Computed values

Formula & Method & Remark & Formation energy referenced to gas-phase CH$_4$, NH$_3$ and H$_2$ [eV] \\
\hline
CHCN adsorbed on the N/Ti-terminated TiN(100) surface & optB88-vdW//rev-vdW-DF2 & the same calculation in rev-vdW-DF2 missed its lab check & 3.33 \\